{"formula": "CoPt2Cu", "sg": "P4/mmm", "xc": "PET-OMat-S (machine-learned potential)", "energy of formation [eV/atom]": -0.13}
{"formula": "Hf2 Ir2 Zn1", "sg": "P4/mbm", "xc": "LDA", "remark": "doubtful: it includes the strain energy of another functional's geometry", "energy of formation [eV/atom]": -0.63}
{"formula": "Cs2 F6 Rb1 Ru1", "sg": "I4/m", "xc": "PBEsol", "energy of formation [eV/atom]": -2.36}
{"formula": "Ag10 Au2 Ga1 In3", "sg": "Pmmm", "xc": "r2SCAN", "energy of formation [eV/atom]": -0.05}
{"formula": "Ba1 Co1 H6 Li1", "sg": "F-43m", "xc": "HSE06", "energy of formation [eV/atom]": -0.42}
{"formula": "Hf1 S2 Se2 Ti1", "sg": "P2/m", "xc": "LDA", "remark": "doubtful: it includes the strain energy of another functional's geometry", "energy of formation [eV/atom]": -1.39}
{"formula": "Pd4Co4Si3Ge", "sg": "I4mm", "xc": "PET-OMat-S (machine-learned potential)", "energy of formation [eV/atom]": -0.49}
{"formula": "Ba5 Hf4 Te13", "sg": "I4/mmm", "xc": "LDA", "remark": "doubtful: it includes the strain energy of another functional's geometry", "energy of formation [eV/atom]": -1.15}
{"formula": "HfSnTe4", "sg": "Cmc21", "xc": "BEEF-vdW", "remark": "doubtful: it includes the strain energy of another functional's geometry", "energy of formation [eV/atom]": -0.46}
{"formula": "Mo1 Pt1 S4", "sg": "C2/m", "xc": "LDA", "remark": "doubtful: it includes the strain energy of another functional's geometry", "energy of formation [eV/atom]": -0.50}
{"formula": "Ba1 Ge3 Te4", "sg": "Pm", "xc": "MACE-MPA-0 (machine-learned potential)", "energy of formation [eV/atom]": -0.47}
{"formula": "At6 Cs2 Te1", "sg": "I4/mmm", "xc": "r2SCAN", "energy of formation [eV/atom]": -1.09}
{"formula": "CaPb2Te3", "sg": "Immm", "xc": "MACE-MPA-0 (machine-learned potential)", "energy of formation [eV/atom]": -0.84}
{"formula": "Co1 In5 Pd4", "sg": "P4/mmm", "xc": "BEEF-vdW", "energy of formation [eV/atom]": -0.34}
{"formula": "Nb2 S1 Se1 Te2", "sg": "P3m1", "case": "P3m1 ordering, 27% unlike pairs", "xc": "vdW-DF3-opt1", "remark": "doubtful: it includes the strain energy of another functional's geometry", "energy of formation [eV/atom]": -0.72}
{"formula": "Ag1 Cu2 H4 Rb1", "sg": "F-43m", "xc": "LDA", "energy of formation [eV/atom]": 0.16}
{"formula": "Mn3Ru4Zn", "sg": "R-3m", "xc": "PET-OMat-S (machine-learned potential)", "energy of formation [eV/atom]": 0.00}
{"formula": "As3 Ga1 In5 P3", "sg": "Cm", "xc": "r2SCAN", "energy of formation [eV/atom]": -0.38}
{"formula": "Co2 Ga1 Zn1", "sg": "I4/mmm", "xc": "PBEsol", "energy of formation [eV/atom]": -0.08}
{"formula": "Al1 Ga1 S3", "sg": "R3m", "xc": "N12", "remark": "doubtful: it includes the strain energy of another functional's geometry", "energy of formation [eV/atom]": -0.71}
{"formula": "In1 P1 Se1 Zn1", "sg": "R3m", "xc": "AM05", "remark": "doubtful: it includes the strain energy of another functional's geometry", "energy of formation [eV/atom]": -0.43}
{"formula": "IrPd2NiSi4", "sg": "Pm", "xc": "r2SCAN+rVV10", "remark": "doubtful: it includes the strain energy of another functional's geometry", "energy of formation [eV/atom]": -0.57}
{"formula": "Ru1 Sc1 Ta1", "sg": "Pmmm", "xc": "LDA", "remark": "doubtful: it includes the strain energy of another functional's geometry", "energy of formation [eV/atom]": -0.28}
{"formula": "Mn1 Pt2", "sg": "I41/amd", "xc": "MACE-MPA-0 (machine-learned potential)", "energy of formation [eV/atom]": -0.37}
{"formula": "Mo2Ir3Zn", "sg": "P4/mmm", "xc": "r2SCAN", "energy of formation [eV/atom]": -0.32}
{"formula": "Au1 In3 Ti4", "sg": "P4/mmm", "xc": "RPA@r2SCAN", "energy of formation [eV/atom]": -0.26}
{"formula": "In1 Se2 Y1", "sg": "Cmme", "xc": "r2SCAN", "energy of formation [eV/atom]": -1.29}
{"formula": "PtNb2Te6", "sg": "C2/m", "xc": "r2SCAN+rVV10", "remark": "doubtful: it includes the strain energy of another functional's geometry", "energy of formation [eV/atom]": -0.48}
{"formula": "Ba1 Ca4 O6 Sr1", "sg": "C2/m", "xc": "SCAN+rVV10", "remark": "doubtful: it includes the strain energy of another functional's geometry", "energy of formation [eV/atom]": -3.15}
{"formula": "Fe1 P2 Ta6", "sg": "P-62m", "xc": "PBEsol", "energy of formation [eV/atom]": -0.53}
{"formula": "Cl3 I1 In2 K1 Tl1", "sg": "Pm", "xc": "LDA", "remark": "doubtful: it includes the strain energy of another functional's geometry", "energy of formation [eV/atom]": -1.13}
{"formula": "Nb2Al", "sg": "I4/mmm", "xc": "RPA@r2SCAN", "energy of formation [eV/atom]": -0.19}